Simulation summary

BC8 Sn / DFT (LDA) / D$_{calc}$ 6.522 g/cm^3 / average nearest-neighbor distance 2.814 Å / lattice parameter along the a axis 7.849 Å / mean bond length between the Sn site and its 4 nearest neighbours 2.815 Å [experiment: Sn (β (white, body-centred tetragonal), I41/amd): density = 7.29 g/cm³]
wurtzite MgTe, ε = +2.4% along [0001], all other strain components zero / DFT-PBE / frequency of the lowest Γ-point optical mode (negative values denote imaginary frequencies) 41.42 cm^-1 / average ε$_∞$ 5.541 / direction-averaged n(0) 2.354 / signed birefringence (n$_ε$ − n$_ω$) 0.028